Calculated properties

compound  symmetry  functional  work function [eV]
(010) Pd2Te surface  Pnma, no. 62  r²SCAN+rVV10  4.69